Simulation summary

Q: What does RPBE give for substitutional S on Sc sites at the Σ5 (210)[001] STGB in L1₂ Al3Sc (0.89 solute atoms per nm²) (remark: not checked against measurements)?
A: The segregation energy at the most favorable site relative to the corresponding bulk Al3Sc site, negative if segregating is -1.16 eV.